Calculated properties

According to DFT-r2SCAN, the Ge_Cu-O_i pair in copper (Cu) [Fm$\bar{3}$m] (108-site cell, 1.82 Å separation, no common host neighbours, O with 3 Cu neighbours) (remark: not checked against measurements) has an E$_b$ (positive if bound) of -0.285 eV.

At the HSE06 on r2SCAN+rVV10 geometries level, layered hexagonal (held flat) ZnO with Si on 2.08% of the cation sites and compensating vacancies on 2.08% of the cation sites (stress-free, one quasi-random Zn46SiO48 cell) (remark: this method missed its lab check) shows a calculated band gap (counting any defect levels) of 2.49 eV.

At the HSE06//r2SCAN+rVV10 level, the removal of one surface atom as GeCl4(g) on clean rutile GeO$_2$(110) surface after O → 2 Cl exchange at 2.8 O sites per nm² (A = 1.07 nm² per surface cell) (remark: not checked against measurements; an upper bound; sensitive to the slab's thickness) shows a ΔE$_{removal}$ at the most favorable site found, with any ligands drawn from the surface of 1.46 eV.

At the PW6B95-D3(BJ)//ωB97X-D3(BJ) level, the prereaction complex for gas-phase formation of WCl$_2$F$_3$ and HCl from WCl$_3$F$_2$ and HF by protonolysis (total electron spin 1/2) (remark: not checked against measurements; strong spin-orbit coupling is left out) shows an enthalpy change from the free reactants at 298 K of -43.2 kJ/mol.

According to HSE06 ΔSCF on r2SCAN geometries, an O atom (neighbours Ga at 1.87 Å (which has 4 O), In at 2.00 Å (4 O), In at 2.25 Å (5 O); 2.16 Å from the defect) at an O vacancy (charge +2; the missing O was bonded to 3 In and 1 Ga; nearest metals In at 2.3 Å, Ga at 2.4 Å, In at 2.6 Å, In at 2.8 Å and In at 3.8 Å) in amorphous In-Ga-O with In:Ga = 1:1 (remark: not checked against measurements; a learned potential made the glass; without the cell's charged background, about 0.2 eV higher per unit of positive charge) has an O 1s core-level shift (CLS) from the mean O binding energy in the pristine film of 0.62 eV.

According to LAK ΔSCF on r2SCAN geometries, the nearest metal to an H on metal at interstitial H (charge -1) in amorphous oxide with a metal composition of In:Ga:Zn = 2:1:3 (remark: not checked against measurements; a learned potential made the glass; some sites include a lasting rearrangement of the glass; most sites probably have a lower form) has a 1σ width of the Ga 2p core-level shift (CLS) distribution for the 5 sites where that species is Ga of 0.26 eV and a 1σ width of the In 3d core-level shift (CLS) distribution for the 6 sites where that species is In of 0.13 eV.

At the r2SCAN molecular dynamics level, the recoil ejection of Ru from the surface of bare (10$\bar{1}$0) face of Ru (surface-normal outward recoil, Ru with 10 Ru-Ru bonds to the surface, 0.68 Å below the topmost atom, lateral cell 0.92 nm², 0 K) (remark: this method missed its lab check on differences between elements' cohesive energies; r2SCAN probably overstates the slab's magnetism; from the kinematics of one elastic head-on hit from behind, so not a sputtering threshold) shows a min. He ion impact energy for threshold recoil of 59.0 eV, a min. Ne ion impact energy for threshold recoil of 15.6 eV, a min. Ar ion impact energy for threshold recoil of 10.7 eV, a min. Kr ion impact energy for threshold recoil of 8.73 eV, a min. Xe ion impact energy for threshold recoil of 8.80 eV and a minimum incident electron energy to transfer the threshold recoil energy of 307 keV.

According to LAK on r2SCAN geometries, an O atom (bonded to 3 In and 1 Ga; 3.87 Å from the defect) at interstitial H (charge +1; as a hydroxyl; nearest metals In at 2.5 Å, In at 2.5 Å, In at 2.8 Å, In at 3.0 Å and In at 3.1 Å) in amorphous In-Ga-O with In:Ga = 2:1 (remark: such values missed their lab check; a learned potential made the glass) has an oxygen-17 quadrupolar coupling C_Q of 1.46 MHz.

At the PBE0-D3(BJ) on r2SCAN+rVV10 geometries level, the reaction Sr-O + H2 → Sr-H + H-O of one molecule with one Sr-O bond in amorphous SrTiO3 (at one 2.59 Å bond picked as typical, with the attacked Sr bonded to 7 O, and the leaving O to 1 Ti and 3 Sr at angles of 89°, 97° and 110° to the bond) (remark: a learned potential made the glass; reducing the cations instead may be far more favourable; the attacked bond doesn't fully break) shows a calculated HOMO–LUMO gap of the transition-state cell at Γ of 4.69 eV and a calculated cell bandgap at the Γ point after the reaction of 4.78 eV.

According to RPBE, zinc monosulfide (ZnS) [P6$_3$mc] (hexagonal wurtzite, shear plane (0001), shear direction [1$\bar{1}$00], cell otherwise free to deform) has a true shear stress at a shear strain of 1.4% of 0.38 GPa, a true shear stress at a shear strain of 3.5% of 0.94 GPa, a true shear stress at a shear strain of 7% of 1.85 GPa, a true shear stress at a shear strain of 10.5% of 2.71 GPa, a true shear stress at a shear strain of 14% of 3.49 GPa and a true shear stress at a shear strain of 17.5% of 4.18 GPa.

According to DFT-r2SCAN, a Ga atom (bonded to 5 O; 3.79 Å from the defect) at an O vacancy with one H 2.3 Å away (charge -1; as H on metal; the missing O was bonded to 2 In and 1 Zn; the metals nearest to the vacant site are In at 1.6 Å, In at 1.8 Å, Zn at 2.3 Å, Zn at 2.8 Å and Zn at 3.3 Å) in amorphous oxide with a metal composition of In:Ga:Zn = 2:1:2 (remark: such values missed their lab check; a learned potential made the glass; metals trap two of the electrons, and in HSE06 such forms are almost never as stable as charge +1) has a ⁷¹Ga quadrupole coupling constant (C_Q) of -18.6 MHz and an EFG tensor asymmetry of 0.83.

According to rev-vdW-DF2, the reaction Ti(CH3)2Cp2* → Ti(cyclo[CCHCHCHCH])(CH3)2(Cp)* + H* on Si/Ti-terminated Ti5Si3(0001) (remark: the program warned about an electronic state; the barrier may be too low, as DFT didn't follow the whole path) has a C–H distance in the transition state, breaking bond of 1.72 Å, a magnitude of the imaginary frequency at the transition state in the rigid-slab approximation of 417 cm^-1, a transition-state net Bader charge of the adsorbate of -1.06 e and a ZPE difference between transition state and initial state of -0.12 eV.